ZrWMoS$_{6}$, neutral vacancy on the S sublattice (next to 2 Mo and 1 W) in a sheet, 27-atom supercell by r2SCAN+SOC → calculated largest energy gap near the Fermi level 0.254 eV, calculated gap between the highest occupied and lowest unoccupied levels 0.191 eV
LaAg$_{8}$Cu$_{4}$ in C2/m, #12, Au atom occupying an Ag lattice site (14-fold site), 1 out of 16 by r²SCAN → N(E) within ~0.4 eV of E$_{F}$ 0.339 states/eV per atom
YMnGeO$_{5}$ in P$\bar{1}$, #2, Al atom occupying a Ge lattice site, 1 out of 4 by GGA-PBEsol → total spin magnetic moment of the cell 1 μB, maximum atom-resolved spin moment 3.143 μB
BeZnTe$_{2}$ in Cm, #8 by HISS → calculated bandgap 3.00 eV